Compound  Symmetry  System  Functional  Result
In₂GaAl₃Sb₆  P3m1  -  B1WC  computed widest gap in the density of states around EF 0.808 eV; computed HOMO-LUMO gap 0.808 eV
K₃CrH₆  Fm3̄m  neutral native chromium interstitial, 40-atom cell, chemical potentials of the pure elements  DFT-PBEsol  formation energy 3.7 eV